DFT results

InGaZnO4 in the amorphous state, reaction Zn-O + HCl → Zn-Cl + H-O of one molecule with one Zn-O bond, at one 2.05 Å bond picked for a low transition state, with the attacked Zn bonded to 4 O, and the leaving O to 2 Ga and 2 Zn at angles of 99°, 113° and 126° to the bond, in the product by r2SCAN+rVV10 (remark: a learned potential made the glass; other bonds change too; the molecule falls apart with no barrier) → d(Zn–O) between the attacked and leaving atoms 2.99 angstrom, Zn–Cl distance (attacked atom to the molecule's Cl) 2.25 angstrom, Cl(molecule)–H(transferred) distance 2.12 angstrom, O(leaving)–H(transferred) distance 0.98 angstrom